Calculations on rhombohedral LuSnPBr (R3m) (-0.75% uniaxial strain along [0001]) with rVV10 yield a density of states within about 0.2 eV of the Fermi level of 0.609 states/eV per atom, a mean Fermi velocity of 2.415 10⁵ m/s, an energy relative to the unstrained cell of 0.171 meV/atom and a uniaxial stress, positive in tension of -0.267 GPa.

With r2SCAN+rVV10, we obtain for monoclinic PdPtSi$_2$ (P2$_1$/m) a density of states within about 0.2 eV of the Fermi level of 0.234 states/eV per atom.